When the band of the skeletal bend at N bonded to two C and Hf (mixed with the skeletal bend at Hf bonded to three N and two O; the 2nd highest in wavenumber of 3 such; 2 modes per cell) at the reacting site after the step O-H* + Hf(NEt2)4 → O-Hf(NEt2)3* + HNEt2 on (101) surface of α-cristobalite SiO2 with 4.9 Q³ silanols/nm² (1.6 nm² cell) is calculated with PBEsol (remark: such values missed their lab check in r2SCAN+rVV10; the product may have lower forms; less sure, as it couples to atoms that were held), the ω_harm (intensity-weighted mean) is 465 cm-1.